Calculated properties

MnPtS4, 2D slab | PBE | total magnetic moment per atom 0.50 μB per atom
trigonal vanadium diselenide (VSe2) [#164] | PBE+D3(BJ) (remark: not the ground state) | total magnetic moment per atom 0.15 μB per atom
VPt3Se8 [P-3m1], sheet, 2 layers | PBE+D3(BJ) | total magnetic moment per atom 0.13 μB per atom
monoclinic FeNi2 [#10], (001) slab, 6.0 Å film | optB88-vdW | total magnetic moment per atom 1.39 μB per atom
tetragonal MnFeNi2 [#119] | PBE | total magnetic moment per atom 1.84 μB per atom
PtCu, thin (11-20)-oriented layer, about 10 Å thick ({110} on the underlying cubic axes), with Ni for the outermost Cu | PBE | total magnetic moment per atom 0.17 μB per atom
orthorhombic FePt2Ni [#47] | optB88-vdW | total magnetic moment per atom 1.02 μB per atom
tetragonal Mn2NiCuSb2 [#115] | PBE | total magnetic moment per atom 1.43 μB per atom